DFT results

Compound & Case & Functional & Result \\
\hline
second intermediate in the aqueous cleavage of the Si-C bond of Si(OH)3-CH2SiH3 (a cluster model of SiC or SiCO) by acid hydrolysis with H3O⁺ & 2 further explicit waters, etchant at 1 mol/L, dissociative path; at this point: with the bond broken and nothing in its place & ωB97M-V/SMD//B3LYP-D4 & IAO charge on the central Si atom 1.92 e; IAO charge on the leaving C -0.89 e \\
third transition state in the aqueous cleavage of the Si-Si bond of Si(OH)-Si under the dimer of a nine-atom cage cut from Si(100) and capped with H (a cluster model of silicon) by F⁻ & 3 further explicit waters, etchant at 1 mol/L, associative path; at this point: H transfer & ωB97M-V/SMD//B3LYP-D4 & IAO charge on the central Si atom 1.16 e; IAO charge on the leaving Si -0.14 e \\
the third transition state in the aqueous cleavage of the Si-Si bond of SiH2(OH)-Si(GeH3)3 (a cluster model of SiGe) by F⁻ & 3 further explicit waters, etchant at 1 mol/L, associative path; at this point: H transfer & ωB97M-V/SMD//B3LYP-D4 & IAO charge on the central Si atom 1.42 e; IAO charge on the leaving Si -0.21 e \\
second intermediate in the aqueous cleavage of the Si-Si bond of SiH2(OH)-Si(GeH3)3 (a cluster model of SiGe) by HF & 3 further explicit waters, etchant at 1 mol/L, associative path; at this point: with the bond broken and a new group on the center & ωB97M-V/SMD//B3LYP-D4 & IAO charge on the central Si atom 1.43 e; IAO charge on the leaving Si -0.35 e; Si–F Wiberg index for the newly created bond 0.59 \\
intermediate in the aqueous cleavage of the Si-Si bond of SiH2(SiH3)-SiH3 (a cluster model of silicon) by NH3 & 3 further explicit waters, etchant at 1 mol/L, direct path with no adduct; at this point: with the bond broken and a new group on the center & ωB97M-V/SMD//B3LYP-D4 & IAO charge on the central Si atom 0.72 e; IAO charge on the leaving Si -0.29 e; Si–N Wiberg index for the newly created bond 0.67 \\
second intermediate in the aqueous cleavage of the Si-Si bond of Si(SiH3)2(OH)-SiH3 (a cluster model of silicon) by two HF & 3 further explicit waters, etchant at 1 mol/L, its parts already together, associative path; at this point: with the bond broken and a new group on the center & ωB97M-V/SMD//B3LYP-D4 & IAO charge on the central Si atom 1.09 e; IAO charge on the leaving Si -0.20 e; Si–F Wiberg index for the newly created bond 0.59 \\
second intermediate in the aqueous cleavage of the Si-H bond of Si(SiH3)(OH)2-H (a cluster model of silicon) by F⁻ & 3 further explicit waters, etchant at 1 mol/L, associative path; at this point: with the bond broken and a new group on the center & ωB97M-V/SMD//B3LYP-D4 & IAO charge on the central Si atom 1.61 e; IAO charge on the leaving H -0.60 e; Si–F Wiberg index for the newly created bond 0.61 \\
the fourth transition state in the aqueous cleavage of the Si-Sn bond of SiH2(OH)-SnH3 (a cluster model of SiGeSn) by HF & 3 further explicit waters, etchant at 1 mol/L, associative path; at this point: H transfer & ωB97M-V/SMD//B3LYP-D4 & IAO charge on the central Si atom 1.45 e; IAO charge on the leaving Sn 0.09 e \\
intermediate in the aqueous cleavage of the Si-C bond of Si(OH)3-CH3 (a cluster model of a low-k organosilicate) by H3PO4 & 3 further explicit waters, etchant at 1 mol/L, dissociative path; at this point: with the bond broken and nothing in its place & ωB97M-V/SMD//B3LYP-D4 & IAO charge on the central Si atom 1.95 e; IAO charge on the leaving C -0.67 e \\
the fourth transition state in the aqueous cleavage of the Si-N bond of SiF3-NHSi(OH)3 (a cluster model of silicon nitride) by HF & 3 further explicit waters, etchant at 1 mol/L, associative path; at this point: Si-N breaks & ωB97M-V/SMD//B3LYP-D4 & IAO charge on the central Si atom 2.08 e; IAO charge on the leaving N -1.05 e \\
third transition state in the aqueous cleavage of the Si-Si bond of SiH(SiH3)(OH)-SiH3 (a cluster model of silicon) by water & 3 further explicit waters, in pure water, associative path; at this point: H transfer & ωB97M-V/SMD//B3LYP-D4 & IAO charge on the central Si atom 1.23 e; IAO charge on the leaving Si -0.05 e \\
third transition state in the aqueous cleavage of the Si-Ge bond of SiH(GeH3)(SiH3)-GeH3 (a cluster model of SiGe) by water & 3 further explicit waters, in pure water, associative path; at this point: 2 H transfers & ωB97M-V/SMD//B3LYP-D4 & IAO charge on the central Si atom 0.72 e; IAO charge on the leaving Ge -0.11 e \\
third intermediate in the aqueous cleavage of the Si-Sn bond of SiH2(OH)-SnH3 (a cluster model of SiGeSn) by HF2⁻ & 3 further explicit waters, etchant at 1 mol/L, direct path with no adduct; at this point: with the bond broken and a new group on the center & ωB97M-V/SMD//B3LYP-D4 & IAO charge on the central Si atom 1.46 e; IAO charge on the leaving Sn -0.19 e \\
intermediate in the aqueous cleavage of the Si-Si bond of SiH2(OH)-SiH(SiH3)2 (a cluster model of silicon) by water & 3 further explicit waters, in pure water, direct path with no adduct; at this point: with the bond broken and a new group on the center & ωB97M-V/SMD//B3LYP-D4 & IAO charge on the central Si atom 1.39 e; IAO charge on the leaving Si -0.38 e \\
the second intermediate in the aqueous cleavage of the Si-Si bond of Si(OH)3-SiH3 (a cluster model of silicon) by HF2⁻ with NH4⁺ & 3 further explicit waters, etchant at 1 mol/L, its parts already together, associative path; at this point: with the bond broken and a new group on the center & ωB97M-V/SMD//B3LYP-D4 & IAO charge on the central Si atom 1.99 e; IAO charge on the leaving Si -0.22 e; Si–F Wiberg index for the newly created bond 0.62 \\
third transition state in the aqueous cleavage of the Si-Si bond of SiH(OH)-SiH2 in the ring SiH(OH)(SiH2)4 (a cluster model of amorphous silicon) by HF2⁻ & 3 further explicit waters, etchant at 1 mol/L, associative path; at this point: 2 H transfers & ωB97M-V/SMD//B3LYP-D4 & IAO charge on the central Si atom 1.28 e; IAO charge on the leaving Si -0.17 e \\
third transition state in the aqueous cleavage of the Si-Si bond of Si(OH)3-SiH3 (a cluster model of silicon) by F⁻ with NH4⁺ & 3 further explicit waters, etchant at 1 mol/L, its parts already together, associative path; at this point: H transfer & ωB97M-V/SMD//B3LYP-D4 & IAO charge on the central Si atom 1.97 e; IAO charge on the leaving Si -0.08 e \\
second intermediate in the aqueous cleavage of the Si-Ge bond of Si(GeH3)2F-GeH3 (a cluster model of SiGe) by F⁻ & 3 further explicit waters, etchant at 1 mol/L, associative path; at this point: with the bond broken and a new group on the center & ωB97M-V/SMD//B3LYP-D4 & IAO charge on the central Si atom 1.20 e; IAO charge on the leaving Ge -0.39 e \\
second intermediate in the aqueous oxidation of the Si-Si bond of Si(SiH3)3-SiH3 (a cluster model of silicon) by HO2⁻ & 3 further explicit waters, etchant at 1 mol/L, multistep oxidation; at this point: with the bond broken and nothing in its place & ωB97M-V/SMD//B3LYP-D4 & IAO charge on the central Si atom -0.53 e; IAO charge on the leaving Si 1.01 e \\
second intermediate in the aqueous cleavage of the Si-Si bond of Si(OH)-Si under the dimer of a nine-atom cage cut from Si(100) and capped with H (a cluster model of silicon) by HF & 3 further explicit waters, etchant at 1 mol/L, associative path; at this point: with the bond broken and a new group on the center & ωB97M-V/SMD//B3LYP-D4 & IAO charge on the central Si atom 1.15 e; IAO charge on the leaving Si -0.29 e; Si–F Wiberg index for the newly created bond 0.62 \\
third intermediate in the aqueous cleavage of the Si-Ge bond of SiH2F-GeH3 (a cluster model of SiGe) by HF2⁻ & 3 further explicit waters, etchant at 1 mol/L, associative path; at this point: with the bond broken and a new group on the center & ωB97M-V/SMD//B3LYP-D4 & IAO charge on the central Si atom 1.49 e; IAO charge on the leaving Ge -0.38 e \\
second intermediate in the aqueous cleavage of the Si-Si bond of SiHF2-SiH3 (a cluster model of silicon) by OH⁻ & 3 further explicit waters, etchant at 1 mol/L, associative path; at this point: with the bond broken and a new group on the center & ωB97M-V/SMD//B3LYP-D4 & IAO charge on the central Si atom 1.80 e; IAO charge on the leaving Si -0.29 e; Si–O Wiberg index for the newly created bond 0.86 \\
the third transition state in the aqueous cleavage of the Si-H bond of SiH2(SiH3)-H (a cluster model of silicon) by OH⁻ & 3 further explicit waters, etchant at 1 mol/L, associative path; at this point: H transfer & ωB97M-V/SMD//B3LYP-D4 & IAO charge on the central Si atom 0.85 e; IAO charge on the leaving H -0.45 e \\
second transition state in the aqueous cleavage of the Si-Si bond of SiH(OH)-Si on an edge of a ten-atom cage cut from silicon and capped with H, as on a (100) face (a cluster model of silicon) by water & 3 further explicit waters, in pure water, direct path with no adduct; at this point: 2 H transfers & ωB97M-V/SMD//B3LYP-D4 & IAO charge on the central Si atom 1.23 e; IAO charge on the leaving Si -0.20 e \\
third transition state in the aqueous cleavage of the Si-Si bond of SiH2(OH)-SiH2OH (a cluster model of silicon) by F⁻ & 3 further explicit waters, etchant at 1 mol/L, associative path; at this point: H transfer & ωB97M-V/SMD//B3LYP-D4 & IAO charge on the central Si atom 1.41 e; IAO charge on the leaving Si 0.37 e \\
second intermediate in the aqueous cleavage of the Si-Ge bond of Si(GeH3)(OH)2-GeH3 (a cluster model of SiGe) by HF with H3O⁺ & 3 further explicit waters, etchant at 1 mol/L, its parts already together, associative path; at this point: with the bond broken and a new group on the center & ωB97M-V/SMD//B3LYP-D4 & IAO charge on the central Si atom 1.60 e; IAO charge on the leaving Ge -0.30 e; Si–F Wiberg index for the newly created bond 0.62 \\
third transition state in the aqueous cleavage of the Si-H bond of Si(OSiH3)(SiH3)(OH)-H (a cluster model of silicon with oxygen) by OH⁻ & 3 further explicit waters, etchant at 1 mol/L, associative path; at this point: H transfer & ωB97M-V/SMD//B3LYP-D4 & IAO charge on the central Si atom 1.50 e; IAO charge on the leaving H -0.45 e \\
second intermediate in the aqueous cleavage of the Si-Si bond of Si(OH)-Si at a corner of a ten-atom cage cut from silicon and capped with H, as on a (111) face (a cluster model of silicon) by HF & 3 further explicit waters, etchant at 1 mol/L, associative path; at this point: with the bond broken and a new group on the center & ωB97M-V/SMD//B3LYP-D4 & IAO charge on the central Si atom 1.14 e; IAO charge on the leaving Si -0.26 e; Si–F Wiberg index for the newly created bond 0.61 \\
third transition state in the aqueous cleavage of the Si-Si bond of Si(SiH3)2(OH)-SiH3 (a cluster model of silicon) by HF & 4 further explicit waters, etchant at 1 mol/L, associative path; at this point: H transfer & ωB97M-V/SMD//B3LYP-D4 & IAO charge on the central Si atom 1.07 e; IAO charge on the leaving Si -0.07 e \\
the second intermediate in the aqueous cleavage of the Si-Si bond of Si(OH)F-Si on an edge of a ten-atom cage cut from silicon and capped with H, as on a (100) face (a cluster model of silicon) by HF & 3 further explicit waters, etchant at 1 mol/L, associative path; at this point: with the bond broken and a new group on the center & ωB97M-V/SMD//B3LYP-D4 & IAO charge on the central Si atom 1.65 e; IAO charge on the leaving Si -0.37 e \\
third transition state in the aqueous cleavage of the Si-Si bond of Si(OH)-Si under the dimer of a nine-atom cage cut from Si(100) and capped with H (a cluster model of silicon) by OH⁻ & 3 further explicit waters, etchant at 1 mol/L, associative path; at this point: H transfer & ωB97M-V/SMD//B3LYP-D4 & IAO charge on the central Si atom 1.11 e; IAO charge on the leaving Si -0.10 e \\
the second intermediate in the aqueous cleavage of the Si-Si bond of SiH2(OH)-SiH3 (a cluster model of silicon) by F⁻ & 3 further explicit waters, etchant at 1 mol/L, associative path; at this point: with the bond broken and a new group on the center & ωB97M-V/SMD//B3LYP-D4 & IAO charge on the central Si atom 1.42 e; IAO charge on the leaving Si -0.21 e; Si–F Wiberg index for the newly created bond 0.58 \\